First-principles data

vdW-DF2 run on SnSSe, atomically thin sheet finished: computed smallest direct gap = 1.029 eV
PBE+D4 run on ordered In0.5Ga0.5As (space group R-3m), +0.8% (0001) biaxial strain finished: computed band gap = 0.00 eV [lab value: In0.5Ga0.5As (alloy): band gap 0.8 eV (polycrystal, 100 K, direct, n = 5e16 to 2.5e18 cm-3, photoconductivity)]
PBE run on RhAl (space group Pm-3m), on the lattice of NiAl finished: density of states within about 0.2 eV of the Fermi level = 0.221 states/eV per atom, mean Fermi velocity = 6.456 10⁵ m/s, shear modulus (Hill average) = 135.9 GPa, Young's modulus (Hill average) = 356.2 GPa, elastic constant C11 = 454.1 GPa, elastic constant C12 = 243.9 GPa
PET-OMAD-S (machine-learned potential) run on rock-salt ZrN (space group Fm-3m), +1% (001) biaxial strain finished: energy relative to the unstrained cell = 4.126 meV/atom, mean in-plane stress, positive in tension = 5.466 GPa
PBE run on YFe2B (space group P6_222) finished: formation energy = -0.16 eV/atom
PW91 run on α-Ta2C (space group P-3m1), -1% biaxial strain in the (0001) plane finished: density of states within about 0.2 eV of the Fermi level = 0.233 states/eV per atom, energy relative to the unstrained cell = 4.873 meV/atom, mean in-plane stress, positive in tension = -5.716 GPa
LDA run on wurtzite InP (space group P63mc) finished: bulk modulus = 71 GPa [lab value: InP (cubic, F-43m): bulk modulus 71 GPa]
PBE run on hcp Mg (space group P6_3/mmc) finished: lowest optical phonon at the zone centre (negative if imaginary) = 163.7 cm⁻¹
rigid-ion Morse (force field) run on BaCaTi2O6 (space group Fm-3m) finished: longitudinal speed of sound in a polycrystal = 7.656 km/s, transverse speed of sound in a polycrystal = 4.349 km/s, elastic Debye temperature = 626.0 K
HSE06 run on BaPbTi2O6 (space group P4/mmm) finished: computed band gap = 3.08 eV
PBE run on ordered Cd0.75Hg0.25Se (space group Pm) finished: volume = 30.1 Å³/atom
PBEsol run on LaNiAl2 (space group Cmmm), +0.75% biaxial strain in the (001) plane finished: volume = 20.0 Å³/atom